First-principles data

H-terminated Si(001)-(2×1) slab with both in-plane lattice constants changed by −3.0%, neutral S atom on Si's site, cell area 2.22 nm²; r²SCAN+rVV10 (remark: a carrier lies partly on the slab's underside; includes a rearrangement of the surface); mean length of the S atom's bonds to the host (in the top atomic layer): 2.29 Å; mean length of the S atom's bonds to the host (in the second atomic layer): 2.25 Å; mean length of the S atom's bonds to the host (in the third atomic layer (under a dimer row)): 2.25 Å